Simulation summary

Formula  Symmetry  Method  Result
Pb5AgBr12  C2/m, monoclinic  r2SCAN+rVV10  magnitude of ms(Ag) with SOC 0.31 μ_B
Pt5Rh4V4  I4/m, tetragonal  r2SCAN meta-GGA  magnitude of ms(V) with SOC 0.87 μ_B
NpPaSr2O6  P2_1/c, monoclinic  r2SCAN+U  magnitude of ms(Np) with SOC 3.25 μ_B; total spin magnetic moment with spin-orbit coupling 3.86 μB per formula unit
RaV2F6  P-31m  r2SCAN+U  magnitude of ms(V) with SOC 2.28 μ_B
BaNpO3  Pnma  r2SCAN+U  magnitude of ms(Np) with SOC 2.47 μ_B
NpTlCsTe3  P2_1/m, monoclinic  r2SCAN+rVV10  magnitude of ms(Np) with SOC 3.34 μ_B
NpLiF4  C2/c, monoclinic  r2SCAN meta-GGA  magnitude of ms(Np) with SOC 3.37 μ_B
HfFe2Ba3O9  P-3m1, trigonal  r2SCAN+U  magnitude of ms(Fe) with SOC 3.58 μ_B; total spin magnetic moment with spin-orbit coupling 8.00 μB per formula unit
CuCs2I3Br  Immm, orthorhombic  r2SCAN+rVV10  magnitude of ms(Cu) with SOC 0.12 μ_B; total spin magnetic moment with spin-orbit coupling 0.25 μB per formula unit
UCuCsSe3  Cmcm, orthorhombic  r2SCAN+rVV10  magnitude of ms(U) with SOC 1.88 μ_B; total spin magnetic moment with spin-orbit coupling 1.90 μB per formula unit
AmCuCs2Br6  Fm-3m, cubic  r2SCAN+rVV10  magnitude of ms(Cu) with SOC 0.16 μ_B; magnitude of ms(Am) with SOC 5.83 μ_B; total spin magnetic moment with spin-orbit coupling 5.85 μB per formula unit
Mn5SnO12  C2/m  r2SCAN+U+rVV10  magnitude of ms(Mn) with SOC 2.74 μ_B; total spin magnetic moment with spin-orbit coupling 15.00 μB per formula unit
CrBi2O6  P4_2/mnm, tetragonal  r2SCAN meta-GGA  magnitude of ms(Cr) with SOC 2.23 μ_B
SnPuRbS3  P2_1/m, monoclinic  r2SCAN+rVV10  magnitude of ms(Pu) with SOC 4.52 μ_B; total spin magnetic moment with spin-orbit coupling 4.84 μB per formula unit
MnRbI2Br  I4cm, tetragonal  r2SCAN+U+rVV10  magnitude of ms(Mn) with SOC 4.42 μ_B
Bi2FeCe4  I4/mmm, tetragonal  r2SCAN+rVV10  magnitude of ms(Fe) with SOC 0.24 μ_B; total spin magnetic moment with spin-orbit coupling 3.62 μB per formula unit
TlCrSeO6  P312  r2SCAN meta-GGA  magnitude of ms(Cr) with SOC 2.24 μ_B
Sn3FeTi5  Pbcm, orthorhombic  r2SCAN meta-GGA  magnitude of ms(Fe) with SOC 2.45 μ_B
AmLa4N5  I4, tetragonal  r2SCAN meta-GGA  magnitude of ms(Am) with SOC 5.05 μ_B
NpCr2Ba3O9  P-3m1, trigonal  r2SCAN+U  magnitude of ms(Cr) with SOC 2.39 μ_B; magnitude of ms(Np) with SOC 0.91 μ_B
YbFe4Cm3O12  Pm, monoclinic  r2SCAN+U  magnitude of ms(Yb) with SOC 0.80 μ_B; magnitude of ms(Fe) with SOC 3.92 μ_B; magnitude of the Cm spin magnetic moment with spin-orbit coupling 6.17 μ_B; total spin magnetic moment with spin-orbit coupling 5.93 μB per formula unit
IrV2Ti8  C2/m, monoclinic  r2SCAN meta-GGA  magnitude of ms(V) with SOC 1.82 μ_B
TiNp3Tl3S8  R-3m, rhombohedral  r2SCAN+rVV10  magnitude of ms(Np) with SOC 3.35 μ_B; magnitude of ms(Ti) with SOC 0.43 μ_B; total spin magnetic moment with spin-orbit coupling 11.60 μB per formula unit
Cr3SeI4Cl3  P3m1, trigonal  r2SCAN+U+rVV10  magnitude of ms(Cr) with SOC 2.95 μ_B; magnitude of ms(Se) with SOC 0.23 μ_B; total spin magnetic moment with spin-orbit coupling 9.03 μB per formula unit
Fe3Te4  R-3, rhombohedral  r2SCAN meta-GGA  magnitude of ms(Fe) with SOC 2.70 μ_B; total spin magnetic moment with spin-orbit coupling 7.33 μB per formula unit
Ra3Np2N6  I4/mmm  r2SCAN meta-GGA  magnitude of ms(Np) with SOC 1.19 μ_B
Np2CeNa3N6  C2/m, monoclinic  r2SCAN meta-GGA  magnitude of ms(Np) with SOC 1.28 μ_B
PuCuPb2S5  Cmc2_1, orthorhombic  r2SCAN meta-GGA  magnitude of ms(Cu) with SOC 0.23 μ_B; magnitude of ms(Pu) with SOC 3.69 μ_B
PuLaLi2Se4  P2/m, monoclinic  r2SCAN+rVV10  magnitude of ms(Pu) with SOC 4.64 μ_B
MnTlSbI6  P312, trigonal  r2SCAN+U+rVV10  magnitude of ms(Mn) with SOC 4.62 μ_B
AmFeTeO6  P-31c, trigonal  r2SCAN+U  magnitude of ms(Fe) with SOC 3.99 μ_B; magnitude of ms(Am) with SOC 5.26 μ_B; total spin magnetic moment with spin-orbit coupling 0.85 μB per formula unit
K2IrO4  C2/m  r2SCAN meta-GGA  magnitude of ms(Ir) with SOC 0.34 μ_B